Calculated properties

| Crystal | Symmetry | Case | Functional | Remark | Result |
|---|---|---|---|---|---|
| wurtzite AlN(0001) capacitor with short-circuited Al(111) electrodes | - | 8 cation planes in the film, lattice mismatch taken up by straining the fcc aluminum, sharp-interface monodomain model | r²SCAN+rVV10 | not checked against measurements; an electrode reconstructed | out-of-plane polarization ratio P_mid-film/P_bulk 100 % |
| α-quartz SiO2(10-10) with 7.6 vicinal silanols per nm² | - | etch step (*O)3SiF + HF(g) + H2O(g) → (*O)2SiF2 + *OH + H2O(g) (HF breaking the Si-O back bond, with H2O as the proton's relay), 1.31 nm² cell | RPBE//r²SCAN+rVV10 | not checked against measurements; the reference surface relaxed to a lower form | total adsorption energy of both molecules before reaction, negative if bound -0.80 eV; ΔE_rxn (separated reactants → separated products) 0.74 eV; reaction energy from the separated reactants to the separated products, at the best site found -0.09 eV; reaction energy with products still adsorbed, relative to the separated reactants 0.68 eV |
| pristine (0001) facet of α-phase Al2O3 | - | surface Al atom (bonded to 5 O; 1.6 Å below the adsorbate-free surface's top heavy atom) beside reacted MoF6 (split into F4Mo (on Al and O) and 2 × F (on Al)), surface concentration Γ = 0.73 nm⁻² | r²SCAN on r²SCAN+rVV10 geometries | other products may be lower | Bader effective charge of aluminum in the ground state 2.50 e; final-state partial charge on Al from Bader analysis, including the charge of the core hole 2.94 e |
| an isolated pair of neutral Xe and Ta atoms | - | lowest electronic state found, head-on collision, by centre-of-mass energy | scalar-relativistic r²SCAN | not checked against measurements; lacks spin-orbit coupling, which matters here | minimum interatomic separation R_min in a collision at 1 eV 2.447 Å; minimum interatomic separation R_min in a collision at 3 eV 2.197 Å; minimum interatomic separation R_min in a collision at 10 eV 1.900 Å; minimum interatomic separation R_min in a collision at 30 eV 1.610 Å; minimum interatomic separation R_min in a collision at 100 eV 1.289 Å |
| gas-phase reaction GeH3(NHMe) → GeH3 + NHMe | - | - | PBE0-D3(BJ) | - | initial-state Ge-N bond length for the ligand that is lost 1.834 Å; Σ(Wiberg-Mayer bond orders) to the leaving ligand 0.91; compliance-based force constant of the bond that breaks 323 N/m; QTAIM charge of the leaving ligand in the reactant -0.53 e; bond snapping energy (electronic, unrelaxed fragments) 328 kJ mol⁻¹ |
| amorphous oxide with a metal composition of In:Ga:Zn = 2:2:1 | - | 98 O atoms, quenched sample no. 5, free of defects | r²SCAN with semicore states | such values missed their lab check; a learned potential made the glass | ¹⁷O C_Q magnitude averaged over all sites 3.70 MHz; average absolute ¹⁷O NQCC (C_Q) across the 54 sites bonded to 3 metal cations 4.66 MHz; average absolute ¹⁷O NQCC (C_Q) across the 44 sites bonded to 4 metal cations 2.53 MHz |
| ruthenium (Ru) | P63/mmc, No. 194 | Y substituting for Ru at the (10-11) coherent twin boundary | RPBE on r²SCAN geometries | not checked against measurements | ΔE_seg (smaller-volume site in the fault plane, negative = segregation favored) 0.330 eV; ΔE_seg (most favorable site near the fault, negative = segregation favored) -0.707 eV |
| the reaction C2H2* → 2 CH* on Al/Sc-terminated Al3Sc(111) | - | - | optB88-vdW//rev-vdW-DF2 | not checked against measurements | energy of reaction with all species adsorbed separately 0.34 eV |
| clean TiN(100) | - | tricarbonyl(trimethylenemethane)ruthenium adsorbed on a full inhibitor layer of HCOOH (bound by HCOOH → CHO2* + ½ H2; 5.6 per nm²), 1.78 nm² surface unit cell, gas-phase pressure of 10 Pa | transition-state theory on r²SCAN+rVV10 | not checked against measurements; with estimated vibrations | log10 of the equilibrium fractional coverage by the intact molecule at 250 °C, ignoring reactions -9.0 |
| gas-phase reaction ScEt3 + NH3 → ScEt2(NH2) + C2H6 | - | - | transition-state theory on ωB97M-V//PBE0-D3(BJ) | not checked against measurements; the reactants first form a complex; the barrier from the reactants' complex may be much higher | log10 of the rate per molecule in s⁻¹ at a co-reactant partial pressure of 100 Pa and 200 °C 6.5; log10 of the rate per molecule in s⁻¹ at a co-reactant partial pressure of 100 Pa and 300 °C 5.8; log10 of the rate per molecule in s⁻¹ at a co-reactant partial pressure of 100 Pa and 400 °C 5.3 |
| bare Cu(100) | - | ordered monolayer of the amine C8H19N (R-NH2 → RNH2*, R = octyl), 3.94 molecules per nm², 1 per cell | rev-vdW-DF2 | this kind of calculation missed its lab check | coating thickness t (highest atom of the surface before coating to highest atom of the monolayer, H ignored) 8.8 Å |
| amorphous ternary oxide containing indium and zinc in a mole ratio of 2 to 1 | - | O atom (bonded to 3 In and 1 Zn at 1.94 to 2.26 Å), quenched sample no. 1, free of defects | r²SCAN with semicore states | such values missed their lab check; a learned potential made the glass | ¹⁷O quadrupolar coupling constant C_Q 2.69 MHz |
| amorphous In-Ga-Zn oxide (In:Ga:Zn = 3:1:2) | - | O atom (bonded to 3 In; 3.39 Å from the defect) at an O vacancy holding one H (charge -1; as H on metal; the missing O was bonded to 4 In; nearest metals In at 1.9 Å, In at 2.0 Å, In at 2.3 Å, In at 2.3 Å and Ga at 3.5 Å) | DFT-r2SCAN | not checked against measurements; a learned potential made the glass; metals trap two of the electrons, and in HSE06 such forms are almost never as stable as charge +1; without the cell's charged background, about 0.2 eV higher per unit of positive charge; with the core hole its sign may differ | initial-state O 1s core-level shift (CLS) from the mean O binding energy in the defect-free film -0.14 eV; initial-state ΔBE(O 1s) vs. the same atom without the defect -0.07 eV |
| gaseous V(O)H3 | - | name: trihydridooxovanadium | binary-encounter-Bethe (BEB) theory on Hartree-Fock orbitals with an ωB97M-V threshold | not checked against measurements; Hartree-Fock's electronic state may differ from DFT's | total ionisation cross section σ_ion for 100 eV electrons 5.91 Å²; total ionisation cross section σ_ion for 200 eV electrons 4.93 Å²; total ionisation cross section σ_ion for 500 eV electrons 3.04 Å²; total ionisation cross section σ_ion for 1000 eV electrons 1.88 Å² |
| graphite(0001) | - | one impact of a neutral 56 eV Ar atom, incident along the normal, aimed at a point 0.1 Å from the middle of the widest gap between the top atoms, on a line that passes 1.32 Å from C at the top and 1.36 Å from C at the top, slab at 0 K, depths below the host's highest atom, negative above it | r²SCAN molecular dynamics | the total energy wasn't well conserved; one trajectory, not a mean | E_kin,slab(t = 188.8 fs) 22.22 eV; E_kin,slab(t = 684.5 fs) 15.16 eV |
| a-InGaZnO4 model prepared by cooling at 3 K/ps | - | O atom (bonded to 3 In and 1 Ga; 3.69 Å from the defect) at interstitial H (charge +1; as a hydroxyl; nearest metals Zn at 2.3 Å, Ga at 2.4 Å, In at 2.5 Å, In at 2.8 Å and Zn at 3.0 Å) | DFT-r2SCAN | not checked against measurements; a learned potential made the glass; includes a lasting rearrangement of the glass; without the cell's charged background, about 0.2 eV higher per unit of positive charge; with the core hole its sign may differ | initial-state O 1s core-level shift (CLS) from the mean O binding energy in the defect-free film 0.29 eV; initial-state ΔBE(O 1s) vs. the same atom without the defect 0.01 eV |
| near-interface oxygen vacancy in a-ZrO2/a-Al2O3 | - | 0.1 Å into the amorphous Al2O3 from interface 1, total charge +1, reaction: H in the O vacancy → the vacancy + H on a nearby anion | HISS | one path at one site in one model; an end point may not be fully relaxed; not checked against measurements | E_a,rev 0.78 eV |
| (benzene)(1,3-cyclohexadiene)ruthenium adsorbed on β-Si3N4(0001) with 6.0 F and 6.0 NH per nm² | - | adsorbed as the whole molecule, 0.67 per square nanometre | ωB97M-V//r²SCAN+rVV10 | not checked against measurements | adsorption energy E_ads (negative = exothermic) -0.76 eV |
| wurtzite Al0.75Sc0.25N with Y on 8.33% of the cation sites | - | (0001) film at 0% biaxial strain, one quasi-random Al32Sc12Y4N48 cell | DFT-r2SCAN | the same calculation in r2SCAN+rVV10 missed its lab check | basal-plane high-frequency permittivity ε_∞,11, 3 ∥ c 5.02; ε_zz^∞ (z ∥ c) 5.20 |
| Ge-doped zinc-blende AlN (12.5% of cation sites) with 4.17% compensating cation vacancies | - | unstressed, disorder represented by a single Al40Ge6N48 quasirandom cell | r²SCAN+rVV10 | not checked against measurements | ΔE relative to wurtzite 48.9 meV per formula unit |
| a-HfO2 slab with 6.7 surface OH per nm² | - | reaction [C5H7O2]* + Hf(NEtMe)4 → NEtMe* + [C5H7O2]Hf(NEtMe)3* (Hf(NEtMe)4 = tetrakis(ethylmethylamido)hafnium) at a full inhibitor layer of acetylacetone (enol) (bound by Hacac + OH* → C5H7O2* + H2O; 3.3 per nm²), less one molecule per cell,, 1.19 nm² surface unit cell, gas-phase pressure of 10 Pa | transition-state theory on rev-vdW-DF2//r²SCAN+rVV10 | not checked against measurements; crowded by its periodic images; from a constrained structure, not a true saddle; one patch of a glass that a learned potential made; with estimated vibrations | log10 k_fwd (k_fwd in s⁻¹, adsorbed reactant) at 250 °C -16.0 |
| disilicon dinitride oxide (Si2N2O) | Cmc21, No. 36 | (O_N–B_Si) defect complex, charge 0, atom: Si with 2 O at 1.62 to 1.64 Å and 2 N at 1.72 Å, 1.6 Å from the defect | r²SCAN ΔSCF | such values missed their lab check; the frozen core may make Si's shifts 10 to 20% too large | Si 2p core-level shift relative to the perfect crystal 0.35 eV; initial-state contribution to the Si 2p core-level shift relative to the perfect crystal 0.22 eV; final-state term of the Si 2p CLS (referenced to the defect-free bulk) 0.13 eV |
| gallium dangling bond back-bonded to three nitrogen atoms near the interface of SiO2 on polar GaN faces | - | 0.7 Å into the GaN from interface 1, the Ga face, (0001), of GaN against SiO2, total charge 0, reaction: Ga• + H2O → Ga-OH + H | DFT-r2SCAN | one path at one site in one model; the released atom ends up bonded, not free; the end is hardly a minimum; more than one step, with one saddle converged; the end differs between HSE06 and r2SCAN; not checked against measurements | E_a,rev 0.03 eV |
| dissociative electron ionisation of an isolated CO2 molecule giving neutral CO, O⁺ and 2 outgoing electrons | - | - | PBE0-D3(BJ)//ωB97X-D3(BJ) | not checked against measurements | thermochemical threshold at 0 K 19.54 eV |
| CFO/Rh(211) adsorption system | - | - | optB88-vdW//rev-vdW-DF2 | the same calculation in rev-vdW-DF2 missed its lab check | formation energy relative to H2O(g), CH4(g), HF(g) and H2(g) 1.22 eV |
| gas-phase reaction AlH3 + HF → AlH2F + H2 | - | - | transition-state theory on ωB97M-V//PBE0-D3(BJ) | not checked against measurements; the reactants first form a complex; the barrier from the reactants' complex may be much higher; at the collision or kT/h limit | log10 of the rate per molecule in s⁻¹ at a co-reactant partial pressure of 100 Pa and 200 °C 7.0 |
| amorphous SiOC (9 at.% C, no H, modeled as Si42C10O64) | - | one triplet O2 molecule, at one cell's bottleneck, in a ring of 7 Si and 7 O atoms, centred 2.36 Å from the nearest atom of the undisturbed glass, closest contact O to O 2.48 Å, at the transition state | r²SCAN+rVV10 | the glass is a bond-switching model; the search can miss sites where the gas takes an electron or reacts | highest harmonic eigenfrequency of the guest with the glass immobilised 1620 1/cm; 2nd highest harmonic vibrational wavenumber of the guest in the rigid glass 280 1/cm; 3rd highest harmonic normal-mode frequency of the gas species with the glass network fixed 230 1/cm; 4th highest harmonic normal-mode frequency of the gas species with the glass network fixed 180 1/cm; 5th highest harmonic normal-mode frequency of the gas species with the glass network fixed 160 1/cm |
| short-circuited Re(0001)/wurtzite AlN(0001)/Re(0001) capacitor | - | 8 cation planes thick, hcp Re strained to fit the film, abrupt single-domain model | RPBE on r²SCAN+rVV10 geometries | the same calculation in HSE06 missed its lab check | n-type Schottky barrier with polarisation pointing away from the interface 2.19 eV; electron barrier height for polarization directed toward the interface 2.46 eV; p-type SBH (polarization away from the interface) 2.16 eV; E_F − E_V at the interface that the polarisation points towards 1.89 eV |
| MnCl2(10-14) | - | reaction Mn* + Cl* + Hhfac(g) → Mn(hfac)* + HCl(g) at a top Mn atom (originally bonded to 5 Cl), 1.58 nm² cell | r²SCAN+rVV10 | not checked against measurements | reaction energy of ligand uptake 0.27 eV |
| the reaction CHNH2* → CNH2* + H* on Si-terminated Mo3Si(110) | - | - | harmonic transition-state theory on RPBE//rev-vdW-DF2 | - | log₁₀ of the forward rate constant k_f (s⁻¹) at 200 °C 3.2; log₁₀ of the forward rate constant k_f (s⁻¹) at 300 °C 5.0; log₁₀ of the forward rate constant k_f (s⁻¹) at 400 °C 6.3; log10 of the reverse rate coefficient in s⁻¹ per surface site at 300 °C, for unit coverages of the reacting species 9.9 |
| perovskite (BaTiO3)_8 cell with 1 O missing and Ca occupying 1 of the Ti positions | - | lowest-energy config. found, stress = 0, SG P1, pseudocubic a ≤ b ≤ c | r²SCAN+rVV10 | not checked against measurements; a lower form of the perovskite cell exists; functionals give different space groups | length of lattice vector a 3.960 Å; b-axis lattice constant 4.111 Å; cell parameter along the c axis 4.147 Å; volume per f.u. 67.53 Å^3; mean octahedron–anion–octahedron bond angle 169.8 ° |
| bare CoSi2(111), ending in a Si-Co-Si trilayer | - | surface Si atom (bonded to 3 Co and 3 Si, and to Cl of the adsorbate; level with the adsorbate-free surface's top heavy atom) beside intact adsorbed AlMe2Cl, coverage 0.91 per nm² | RPBE ΔSCF on r²SCAN+rVV10 geometries | its lab check passed, but had no case like this; at best metastable, as a reacted form is lower | Si 2p3/2 binding energy (referenced to the Fermi level, calibrated to one measured line) 99.69 eV; ΔBE(Si 2p3/2) vs. the substrate peak 0.20 eV |